crystal, space group, system, method, remark, result
Sr4Ni2Pt6Si3Ge5, Fmm2, -, PBEsol, -, electronic DOS in a window of about ±0.4 eV centered on the Fermi energy 0.522 states/eV per atom; ΔH_mix relative to Sr2NiPt3Si4 (P-4m2) and Sr2NiPt3Ge4 (P-4m2) 0.826 meV atom⁻¹
Nb2RuAl3, P63/mmc, -, RPA@r2SCAN, -, formation energy -0.48 eV/atom
Ga3NiSr, I4mm, -, LDA, doubtful: it includes the strain energy of another functional's geometry, formation energy -0.47 eV/atom
L12 FePd3, Pm-3m, "(311) surface, 5.8 Å film", r2SCAN, -, magnetic moment 1.12 Bohr magnetons per atom
In3P2As (100) surface, C2, 6.3 Å thick layer, PBEsol+D3, -, CBM depth below vacuum 4.45 eV
Ni8Pt (100) surface, I4/mmm, 11.2 Å thick layer, HSE06, "doubtful: the cells may be in different spin or electronic states, so their differences needn't come from the stated change", work function Φ 4.25 eV
Ca4PBr5, C2/m, -, HSE06, -, lattice parameter a 18.32 Å; b lattice parameter 4.226 Å; lattice parameter c 8.340 Å
In2CuPd3 (110) surface, P4/mmm, 9.2 Å thick layer, HSE06, -, calculated VBM–CBM gap 0.00 eV